Simulation summary

Calculations on Pb2Cs2ClBr5 [Fmm2] ((010) biaxial strain, ε = -0.8%) with rev-vdW-DF2 yield a conduction-band effective mass of 0.23 m0.
With optB88-vdW, we obtain for NbNaO2S [P4/mmm] (pressurized to 15 GPa) (remark: doubtful) a conduction-band effective mass of 0.23 m0.
Calculations on BiNa2SbO6 [R3] ((0001) biaxial strain, ε = -0.5%) with r2SCAN yield a conduction-band effective mass of 0.46 m0.
Calculations on ZnMgO2 [R3m] (under biaxial strain of +2.4% in the (0001) plane, other dimensions fixed) with LDA yield a conduction-band effective mass of 0.24 m0.
Calculations on theta-aluminium oxide ((001) biaxial strain, ε = -3%) with PBE+D3 yield a conduction-band effective mass of 0.40 m0.
Calculations on Sn6Ge2SSe5Te2 [Pm] with PBEsol yield a conduction-band effective mass of 0.20 m0.
Calculations on Zn2Mg3O5 [R-3m] (+1.5% [0001] uniaxial strain) with PBE yield a conduction-band effective mass of 0.30 m0.
Calculations on Zn2CdMg2S5 [R3m] with PBEsol yield a conduction-band effective mass of 0.18 m0.
Calculations on BiLiF4 [R-3m] with LDA yield a conduction-band effective mass of 1.29 m0.
Calculations on TiHfPb2O6 [Amm2] with PBE (remark: doubtful) yield a conduction-band effective mass of 0.51 m0.
Calculations on AlF3 [Pm-3m] (+2% biaxial strain in the (001) plane) with LDA yield a conduction-band effective mass of 0.55 m0.
Calculations on AgLiF2 [R-3m] (-3% [1-100] uniaxial strain) with PBE+D3(BJ) yield a conduction-band effective mass of 1.05 m0.